Simulation summary

r²SCAN+rVV10 gives the Hf<sub>3</sub>AlN(010) surface in Cmcm, orthorhombic a specific surface energy of 2.5 J m⁻². r²SCAN+rVV10 predicts that the ordered CuGaTe<sub>1.5</sub>Se<sub>0.5</sub>(101) surface in C2, monoclinic has a specific surface energy of 0.5 J m⁻². r2SCAN predicts that the Ba<sub>4</sub>Nb<sub>2</sub>O<sub>9</sub>(0001) surface in P6<sub>3</sub>/m, hexagonal has a specific surface energy of 0.7 J m⁻². r2SCAN predicts that the NaIrIn<sub>5</sub>(113) surface in P4/mmm, tetragonal has a specific surface energy of 0.7 J m⁻². r²SCAN+rVV10 gives the Ca<sub>2</sub>ScO<sub>3</sub>(01-11) surface in P-3m1, trigonal a specific surface energy of 1.1 J m⁻². r2SCAN predicts that the (100) surface of Sc6CP2 in P21/c has a specific surface energy of 1.2 J m⁻². r2SCAN gives the Tb<sub>5</sub>AgTl<sub>4</sub>(105) surface in P4/mmm, tetragonal a specific surface energy of 0.9 J m⁻². r2SCAN gives the (11-20) surface of Chevrel phase LiMo6Se8 in R-3 a specific surface energy of 0.4 J m⁻². r2SCAN predicts that the Mo<sub>7</sub>Tc(110) surface in Im-3m, cubic has a specific surface energy of 3.0 J m⁻². r2SCAN predicts that the SmAuSb<sub>2</sub>(112) surface in P4/nmm, tetragonal has a specific surface energy of 0.7 J m⁻². r2SCAN predicts that the (130) surface of BaGa2O3S in Imm2 has a specific surface energy of 1.1 J m⁻². r²SCAN+rVV10 gives the K<sub>5</sub>Hg<sub>2</sub>Te<sub>5</sub>(11-1) surface in C2/m, monoclinic (remark: perhaps lowered by a distortion) a specific surface energy of 0.2 J m⁻².